* orthorhombic ZrCoGaAl<sub>4</sub> [Pmm2, #25]: DFT (r2SCAN) formation energy per atom -0.48 eV atom⁻¹
* hexagonal KBH<sub>4</sub> [P6<sub>3</sub>mc, #186]: DFT-PBE mass density 1.05 g cm⁻³, energy relative to competing phases 8 meV per atom, atomization energy per atom 3.09 eV atom⁻¹ [experiment: KBH4 (Fm-3m): density = 1.18 g/cm³]
* cubic Rb<sub>2</sub>AgRhF<sub>6</sub> [Fm-3m, #225]: DFT (r2SCAN) mass density 5.04 g cm⁻³, energy relative to competing phases -44 meV per atom, atomization energy per atom 3.77 eV atom⁻¹
* MgPb5 [R-3c]: DFT (r2SCAN) mean atomic volume 29.7 Å^3/atom